Formula, Symmetry, System, Functional, Remark, Result, observed
Al2NP, R3m, -, PET-OMat-S (machine-learned potential), -, lowest optical phonon frequency at Γ (imaginary shown as negative) 156.6 cm^-1, -
Ag2InGaSe2Te2, C2, +2% biaxial strain in the (001) plane, PET-OMAD-S+D3(BJ) (machine-learned potential), -, volume per atom 28 Å³ per atom, -
Zn3Cu2Ta, P4/mmm, -, DFT (PBEsol), -, lowest optical phonon frequency at Γ (imaginary shown as negative) 92.69 cm^-1; basal-plane resistivity due to electron-phonon scattering at 300 K 9.962 micro-ohm cm; phonon contribution to the c-axis resistivity at 300 K 18.52 micro-ohm cm; EPC constant λ 0.399; electron mean free path at 300 K 9.033 nm, -
In2YKI5Cl, P1, -, DFT (PBEsol), without LO-TO splitting, ω_max(Γ) 243 cm^-1, -
GaAg5Sr, I-4m2, -, DFT (PBEsol), -, lowest optical phonon frequency at Γ (imaginary shown as negative) 45.44 cm^-1; basal-plane resistivity due to electron-phonon scattering at 300 K 18.90 micro-ohm cm; phonon contribution to the c-axis resistivity at 300 K 22.74 micro-ohm cm; EPC constant λ 0.410; electron mean free path at 300 K 8.750 nm, -
TiCd6O8, Fm-3m, -, SevenNet-0 (machine-learned potential), -, volume per atom 14 Å³ per atom, -
ordered ZnS0.6Se0.4, I-4m2, -, DFT-LDA, -, enthalpy of formation -0.7 eV/atom, -
TiHf2O6, P-3m1, -, HSE06+D3(BJ), -, volume per atom 13 Å³ per atom, -
c-boron phosphide, -, -, PET-OMAD-S (machine-learned potential), -, longitudinal acoustic velocity (polycrystalline average) 10.60 km s⁻¹; transverse elastic wave velocity in the polycrystal 6.666 km s⁻¹; elastic Debye temperature θD 966.9 K, "Debye temperature = 980 K (sphalerite, approximate, low-temperature form)"
GaZn2YMg, I-4m2, -, DFT-LDA, -, enthalpy of formation -0.4 eV/atom, -
Y3LaO8, Cm, -, mBJ, -, hole effective mass mh* harmonically averaged over directions 1.764 m₀, -
CdCu, Pnma, -, r2SCAN meta-GGA, -, calculated density 9.228 g/cm^3; mean nearest-neighbor separation 2.692 Å; unit cell dimension a 5.159 Å; cell length b 4.478 Å; lattice constant c 5.483 Å; average distance from the Cu site to its 12 nearest neighbors 2.812 Å, -
CuSc2O4, P4/ncc, -, HSE06 hybrid DFT, not the ground state, maximum atom-resolved spin moment 0.671 μB, -
GaSeF, P2_1/m, -, SevenNet-0+D3(BJ) (machine-learned potential), -, enthalpy of formation -1.4 eV/atom, -
CuBaAs, P-6m2, -, AM05, -, volume per atom 24 Å³ per atom, -
Ti6Si2As, P-62m, -, DFT-LDA, doubtful: it includes the strain energy of another functional's geometry, enthalpy of formation -0.8 eV/atom, -
ordered AlP0.5As0.25Sb0.25, Amm2, +0.75% biaxial strain in the (001) plane, r2SCAN meta-GGA, -, "lowest optical phonon frequency at Γ (imaginary shown as negative) 66.35 cm^-1; isotropic average of the lattice thermal conductivity tensor at 300 K 40.95 W m⁻¹ K⁻¹; isotopically pure lattice thermal conductivity κ_pure at 300 K, averaged over x, y and z 41.73 W m⁻¹ K⁻¹", -
Ir2Ni, P-3m1, -, LDA (VWN), -, total magnetic moment per atom 0.0 Bohr magnetons per atom, -
Zn3PI3, Pm, -1.2% uniaxial strain along [100], PET-OMat-S (machine-learned potential), -, E_strain 0.749 meV atom⁻¹; uniaxial tensile stress (negative in compression) -0.647 GPa, -
ordered MgSi0.5Ge0.5P0.5Sb1.5, P1, -, DFT (PBEsol), -, longitudinal acoustic velocity (polycrystalline average) 4.344 km s⁻¹; transverse elastic wave velocity in the polycrystal 2.236 km s⁻¹; elastic Debye temperature θD 246.0 K, -
Bi2Ca2SrBaO, I4mm, -, BLYP, doubtful, static dielectric constant 28, -
Cu2ZrY, Amm2, -, r2SCAN meta-GGA, -, "electronic density of states near the Fermi level (within about 0.2 eV) 1.041 states/eV per atom; avg. Fermi velocity vF 2.072 10⁵ m/s; polarization-averaged intraband plasma energy 2.616 eV; bulk resistivity × MFP, directional mean 18.33 10⁻¹⁶ Ω m²", -
ordered In0.8Ga0.2P0.6As0.4, R3m, "+3% uniaxial strain along [11-20], other dimensions held", HSE06 hybrid DFT, -, calculated minimum direct band gap 0.513 eV, -
AgNCO, Cmcm, -, rVV10, -, volume per atom 15 Å³ per atom, -
TaMoSi2As2, P4mm, -, PET-OMAD-S (machine-learned potential), without LO-TO splitting, ω_max(Γ) 431 cm^-1, -
PdMo, Pmma, -, HISS, -, electronic density of states near the Fermi level (within about 0.2 eV) 0.496 states/eV per atom; avg. Fermi velocity vF 5.311 10⁵ m/s, -
Y2Co2RhSn, C2/m, -, DFT (PBEsol), -, total magnetic moment per atom 0.1 Bohr magnetons per atom, -
GeGa2O4, Ama2, -, r²SCAN+rVV10, -, volume per atom 14 Å³ per atom, -
Zr2Ti2C3, R-3m, -, DFT (PBEsol), -, electronic density of states near the Fermi level (within about 0.2 eV) 0.623 states/eV per atom; G_VRH 73.20 GPa; Young's modulus E in the Hill approximation 191.7 GPa; single-crystal elastic constant C11 374.6 GPa; single-crystal elastic constant C12 112.9 GPa; single-crystal elastic constant C13 89.77 GPa, -
SnSc2Te, R3m, -, MS0, -, enthalpy of formation -0.9 eV/atom, -
Pt2NbTi3, P4/mmm, -, r2SCAN meta-GGA, -, electronic density of states near the Fermi level (within about 0.4 eV) 1.091 states/eV per atom; maximum phonon frequency at Γ (simulation cell) 291.2 cm^-1, -
Bi4Ba3O9, R32, -, GAM, -, hole effective mass mh* harmonically averaged over directions 0.910 m₀, -